Computed values

At the r2SCAN level, CeCu4Al (110) [Cmmm] shows a surface energy of 1.36 J/m2.

According to r2SCAN+rVV10, ordered CdTe0.25S0.75 (11-23) [R3m] has a surface energy of 0.56 J/m2.

At the r2SCAN level, Ta8Sn (100) [I4/mmm] shows a surface energy of 2.44 J/m2.

According to RPBE, TiRu4Al3 (114) [I4/mmm] has a surface energy of 2.12 J/m2.

At the r2SCAN level, YIn2Pb (111) [P4/mmm] shows a surface energy of 0.55 J/m2.

At the r2SCAN level, the (123) surface of Fe5Pt6Ge [Immm] shows a surface energy of 1.60 J/m2.

At the r2SCAN level, TbZn2Ga2 (103) [I4/mmm] shows a surface energy of 1.14 J/m2.

According to r2SCAN, Hf2Mn3Ir (01-12) [R-3m] has a surface energy of 2.37 J/m2.

According to r2SCAN, LiBaN (101) [P42/mmc] has a surface energy of 0.52 J/m2.

At the r2SCAN+rVV10 level, Bi2AsSe (10-17) [R-3m] (remark: perhaps lowered by a distortion) shows a surface energy of 0.32 J/m2.

According to r2SCAN+rVV10, cubic BaPbO3 (221) has a surface energy of 1.32 J/m2.

At the r2SCAN level, Mg3InN (111) [Pm-3m] shows a surface energy of 1.03 J/m2.

At the r2SCAN level, SrNi2Ge (0001) [P63/mmc] (spin-restricted) shows a surface energy of 1.04 J/m2.

At the r2SCAN level, the (111) surface of V5SiC2 [I4/mcm] shows a surface energy of 3.17 J/m2.

At the r2SCAN level, AgAl3Sb2Te2 (001) [P-4m2] (remark: may be polar) shows a surface energy of 0.79 J/m2.

According to r2SCAN, Li2Ta3N5 (102) [C2/m] has a surface energy of 1.25 J/m2.